Relaxed structures from a DFT study of the gas-phase insertion TaBr5 + SiHCl → Ta(SiHBrCl)Br4

They can include metastable forms and fragments. Learned potentials proposed many of the starting structures.

A free molecule (5 Br, 1 Cl, 1 H, 1 Si and 1 Ta atoms, singlet), relaxed in ωB97X-D3(BJ):
9
pbc="F F F"
Ta 0.24 -0.406 0.992
Br -1.956 -1.41 0.647
Br 1.332 -2.508 1.384
Br 2.344 0.749 0.429
Br -0.199 0.743 3.093
Cl -1.562 -0.384 -2.697
Si -0.121 0.317 -1.436
H 0.894 0.938 -2.305
Br -0.972 1.96 -0.107

The reactants' complex (5 Br, 1 Cl, 1 H, 1 Si and 1 Ta atoms, singlet), relaxed in ωB97X-D3(BJ):
9
pbc="F F F"
Ta 0.312 -0.218 0.889
Br -0.103 0.616 3.114
Br -1.76 -1.443 0.526
Br -0.967 1.875 -0.119
Br 1.591 -2.24 1.162
Br 2.336 1.087 0.374
Si -0.023 0.83 -2.133
H 0.369 -0.382 -1.023
Cl -1.754 -0.125 -2.789
